[LAK on r2SCAN geometries] amorphous InGaZnO4 of low density (5.53 g/cm³), O atom (neighbours Ga at 1.87 Å (which has 3 O), Ga at 1.91 Å (4 O), In at 2.29 Å (6 O), In at 2.46 Å (6 O); 2.96 Å from the defect) at an O vacancy (charge +1; the missing O was bonded to 2 Ga and 2 Zn; nearest metals Zn at 1.8 Å, Ga at 2.1 Å, Ga at 2.4 Å, Zn at 2.6 Å and Ga at 3.1 Å) (remark: a learned potential made the glass; this form is never the stable one in HSE06): net s spin on the atom (in its PAW sphere) = 0.003 electrons, net p spin on the atom (in its PAW sphere) = 0.048 electrons